{"compound": "Cr2OTeBr2", "space_group": "Pmmn, no. 59", "system": "external pressure of 1 GPa", "method": "HSE06", "theoretical VBM–CBM gap [eV]": 0.00}
{"compound": "Sc6AlSn", "space_group": "P4/mmm", "method": "r2SCAN-L", "density of states within about 0.2 eV of the Fermi energy [states/eV per atom]": 1.776}
{"compound": "Sr2AuBiO6", "space_group": "C2/m, no. 12", "method": "SCAN", "CBM effective mass [m_0]": 0.67}
{"compound": "Co8Li3ZnGe4", "space_group": "I4/mmm, no. 139", "method": "HSE06", "E_f [eV atom⁻¹]": 0.21}